1. Ba2CuF6 [Cmce]: r²SCAN shifted to the HSE06 gap long-wavelength refractive index 1.56, electronic contribution to the dielectric constant 2.43, refractive index at 589 nm 1.57, Δn(λ → ∞) 0.026, birefringence at a wavelength of 589 nm 0.034, Abbe number (νd) 54
2. CsBiF4 [Cmcm]: r²SCAN shifted to the HSE06 gap long-wavelength refractive index 1.58, electronic contribution to the dielectric constant 2.49, refractive index at 589 nm 1.60, Δn(λ → ∞) 0.017, birefringence at a wavelength of 589 nm 0.025, Abbe number (νd) 32
3. FrCaPS4 [P21/m]: r²SCAN+rVV10 shifted to the HSE06 gap long-wavelength refractive index 2.07, electronic contribution to the dielectric constant 4.28, refractive index at 589 nm 2.13, Δn(λ → ∞) 0.039, birefringence at a wavelength of 589 nm 0.047, Abbe number (νd) 23
4. perovskite KCuF3 [I4/mcm]: r²SCAN shifted to the HSE06 gap long-wavelength refractive index 1.65, electronic contribution to the dielectric constant 2.71, refractive index at 589 nm 1.69, Δn(λ → ∞) 0.026, birefringence at a wavelength of 589 nm 0.043, Abbe number (νd) 17
5. La6Ti2O5S8 [P21/m]: r²SCAN shifted to the HSE06 gap long-wavelength refractive index 2.50, electronic contribution to the dielectric constant 6.23, refractive index at 589 nm 2.66, Δn(λ → ∞) 0.052, birefringence at a wavelength of 589 nm 0.076, energy at which direct absorption first reaches 1 per micrometre 2.65 eV
6. double perovskite Sr2CaTeO6: r²SCAN shifted to the HSE06 gap long-wavelength refractive index 1.82, electronic contribution to the dielectric constant 3.31, refractive index at 589 nm 1.84, Δn(λ → ∞) 0.009, birefringence at a wavelength of 589 nm 0.009, Abbe number (νd) 51
7. orthorhombic TlI: r²SCAN shifted to the HSE06 gap+SOC long-wavelength refractive index 2.64, electronic contribution to the dielectric constant 6.94, refractive index at 589 nm 3.02, Δn(λ → ∞) 0.110, birefringence at a wavelength of 589 nm 0.184, energy at which direct absorption first reaches 1 per micrometre 2.29 eV; vs lab value: refractive index 2.78 (at 589 nm, 298 K), electronic permittivity 7.7 (square of refractive index, labelled sodium D line)
8. Eu2TiO5 [Pnma]: r²SCAN shifted to the HSE06 gap long-wavelength refractive index 1.99, electronic contribution to the dielectric constant 3.96, refractive index at 589 nm 2.04, Δn(λ → ∞) 0.004, birefringence at a wavelength of 589 nm 0.008, Abbe number (νd) 24